First-principles data

- amorphous InGaZnO4 with a low mass density of 4.75 g cm⁻³, O atom (bonded to 2 Ga and 1 Zn; 2.08 Å from the defect) at an O vacancy holding two H (charge +2; as one H on metal and a hydroxyl; the missing O was bonded to 2 In, 1 Ga and 1 Zn; nearest metals Ga at 1.9 Å, In at 2.2 Å, In at 2.6 Å, Zn at 2.6 Å and Zn at 3.5 Å): r2SCAN (remark: such values missed their lab check; a learned potential made the glass) electric quadrupole coupling constant C_Q of the O-17 nucleus -4.28 MHz, ηQ 0.84